DFT results

linear response in PBEsol predicts that ThCr2Si2-type SrRh2As2 has an electron-phonon coupling λ of 0.65.

linear response in PBEsol predicts that cubic Li2IrAl (space group F-43m) has an electron-phonon coupling λ of 0.25.

linear response in PBEsol gives cubic LuIn3 (space group Pm-3m) an electron-phonon coupling λ of 0.45.

linear response in PBEsol gives cubic CoRuAl2 (space group Fm-3m) an electron-phonon coupling λ of 0.17.

linear response in PBEsol predicts that orthorhombic ZrTiN (space group Cmmm) has an electron-phonon coupling λ of 0.41.

linear response in PBEsol gives orthorhombic Th2IrSi3 (space group Imm2) an electron-phonon coupling λ of 0.41.

linear response in PBEsol gives orthorhombic copper diselenide (space group Pnnm) an electron-phonon coupling λ of 0.49.

linear response in PBEsol gives TiSiS (space group I4/mmm) an electron-phonon coupling λ of 0.26.